Task: estimate the DFT (r2SCAN) result for Li2Nb5Pd (space group P4/nmm).
Answer: volume 17.5 Å³ per atom